Calculated properties

vdW-DF3-opt1 gives TaSi₅CGe₅ in No. 156 a density of states within about 0.4 eV of the Fermi level of 0.394 states/eV per atom. TPSS gives Ba₅Ga₆ in No. 187 (with the lattice vectors of Ba₅Al₆) a density of states within about 0.4 eV of the Fermi level of 0.630 states/eV per atom. PBEsol+SOC gives USSe in No. 62 a density of states within about 0.4 eV of the Fermi level of 1.667 states/eV per atom, a largest spin moment on one atom of 1.570 μB and a largest orbital moment on one atom, in size of 2.369 μB. DFT-r2SCAN gives Mn8Co10NiPd in I4/mmm (+2.4% biaxial strain in the (001) plane, other dimensions held) a density of states within about 0.4 eV of the Fermi level of 0.901 states/eV per atom, a spin polarisation near the Fermi level of 14.93 % and a largest spin moment on one atom of 3.101 μB. r2SCAN+D3(BJ)-ATM+SOC predicts that Li3MgRu4Zn4 in Cm has a density of states within about 0.4 eV of the Fermi level of 0.453 states/eV per atom. v2-sregTM predicts that ScAg₂O₄ in No. 88 (+0.75% uniaxial deformation along [001]) (remark: doubtful: the average over energy may be far from the value at the Fermi level itself, and can even change the other way) has a density of states within about 0.4 eV of the Fermi level of 0.513 states/eV per atom. DFT-PBEsol predicts that NiSi in No. 5 has a density of states within about 0.4 eV of the Fermi level of 0.409 states/eV per atom and an energy relative to the Pmmn order of 180.3 meV/atom. vdW-DF-cx predicts that Ag2InSeS2 in Cc has a density of states within about 0.4 eV of the Fermi level of 0.488 states/eV per atom. rMS-RPBEl gives Cu10AlIn in P-62m (+1% biaxial strain in the (0001) plane) a density of states within about 0.4 eV of the Fermi level of 0.283 states/eV per atom. DFT-HSE06 gives ordered TaSnS₃.₅Se₀.₅ in No. 156 a density of states within about 0.4 eV of the Fermi level of 0.239 states/eV per atom. DFT-r2SCAN predicts that NbSn₂ in No. 70 ((001) plane strained biaxially by -0.8%) has a density of states within about 0.4 eV of the Fermi level of 0.491 states/eV per atom, an energy relative to the unstrained cell of 2.049 meV/atom and a mean in-plane stress, positive in tension of -1.731 GPa. rev-vdW-DF2 gives NbW2MoS8 in P3m1 (-2.4% uniaxial strain along [1-100]) a density of states within about 0.4 eV of the Fermi level of 0.203 states/eV per atom. DFT-r2SCAN gives ordered Pd₅Al₀.₅Ga₀.₅As in No. 139 a density of states within about 0.4 eV of the Fermi level of 0.184 states/eV per atom. DFT-HSE06 gives TiAlRu in No. 51 a density of states within about 0.4 eV of the Fermi level of 0.440 states/eV per atom. DFT-PBEsol predicts that Ni₂Pd₄Cu₃In₃ in No. 156 has a density of states within about 0.4 eV of the Fermi level of 0.556 states/eV per atom. DFT (LDA) predicts that Mn₄SnSe₈ in No. 166 (spin-polarized, FM) has a density of states within about 0.4 eV of the Fermi level of 0.672 states/eV per atom, a spin polarisation near the Fermi level of -2.03 % and a largest spin moment on one atom of 3.740 μB. TM gives SrMg₂Rh₄Si₄ in No. 121 (pressure: 5 GPa) a density of states within about 0.4 eV of the Fermi level of 0.349 states/eV per atom. vdW-DF3-opt1 predicts that Ni₂GeS₄ in No. 227 has a density of states within about 0.4 eV of the Fermi level of 0.670 states/eV per atom. DFT-HSE06 predicts that Al₃In₃P₂N₃Sb in No. 25 ((100) plane strained biaxially by +0.5%) has a density of states within about 0.4 eV of the Fermi level of 0.160 states/eV per atom. rev-vdW-DF2 gives U₂RhCd₈ in No. 123 a density of states within about 0.4 eV of the Fermi level of 1.102 states/eV per atom. HISS predicts that WReS₂Te₂ in No. 8 (pressure: 6 GPa) (remark: doubtful: the result may owe much to the strain of another method's geometry) has a density of states within about 0.4 eV of the Fermi level of 0.106 states/eV per atom. BEEF-vdW predicts that Hf6P3Se4S2 in C2/m has a density of states within about 0.4 eV of the Fermi level of 0.284 states/eV per atom. optB88-vdW predicts that ordered Si₁.₅Sn₀.₅C in No. 156 (pressure: 8 GPa) has a density of states within about 0.4 eV of the Fermi level of 0.117 states/eV per atom. PBEsol+SOC predicts that UNi₂B₂C in No. 139 (+1.5% uniaxial deformation along [110]) has a density of states within about 0.4 eV of the Fermi level of 1.053 states/eV per atom, a largest spin moment on one atom of 0.702 μB and a largest orbital moment on one atom, in size of 0.658 μB.